Computed values

r²SCAN predicts that carbon at the boron position paired with carbon at the boron position in hexagonal BN (at the experimental lattice constants, +1 charge state, C_2v symmetry) has a ⟨d(C–N)⟩ over 3 neighbours of the defect's second C atom of 1.395 Å, an average distance between one of the two defect C atoms and 3 neighboring N atoms of 1.395 Å and a net spin magnetic moment of 1 μB.